crystal & symmetry & case & theory & remark & electron work function [eV] \\
\hline
TiIr$_2$In & P4/mmm & (110) surface, 10.5 Å film & optB86b-vdW & - & 4.68 \\
TiMo2 & P-3m1 & (10-11) surface, 8.9 Å film & r2SCAN+rVV10+SOC & - & 3.97 \\
Hf$_6$CoPd$_2$ & Amm2 & (010) surface, 20.6 Å film & r2SCAN+rVV10 & - & 4.34 \\
Ru$_3$CuAl$_2$ & P$\bar{3}$m1 & (10$\bar{1}$0) surface, 14.5 Å film & PBEsol & - & 4.69 \\
AuCuF$_6$ & P2$_1$/c & (110) surface, 8.6 Å film & r2SCAN & - & 7.83 \\
AuCoF6 & - & neutral Au vacancy in a sheet, 32-atom cell & HSE06 & - & 8.26 \\
La$_2$CrGa$_6$ & Fm$\bar{3}$m & (110) surface, 12.6 Å film & PBEsol & not the ground state & 4.00 \\
LiCrSe$_2$ & R$\bar{3}$m & (11$\bar{2}$0) surface, 14.6 Å film & PBEsol & - & 4.62 \\
CoTeS & - & Se on the S site (Se$_{S}$) in a sheet, 1 in 12 & HSE06 & doubtful & 4.75 \\
Fe6Ga2Al & C2/m & (100) surface, 3.9 Å film & r2SCAN+rVV10 & doubtful: the cells may differ in a second way, such as a distortion that only some of them made, so their differences needn't come from the stated change & 3.96 \\
BaPtZnIn & R3m & (11-20) surface, 4.5 Å film & HISS+SOC & - & 2.85 \\
RhSn$_2$ & I4/mcm & (101) surface, 4.2 Å film & HISS & - & 4.84 \\